Computed values

GdTiO₃ (gadolinium titanium oxide) (P6₃/mmc) was studied in MS-PBEl, where its magnetic moment per atom equals 1.36 μB/atom. In the lab, GdTiO3 (Pnma) shows a saturation moment per atom of 1.16 μB (at high field, magnetization). the Co-Ag compound CoAg (P4/nmm) was studied in LDA, where its magnetic moment per atom equals 0.77 μB/atom.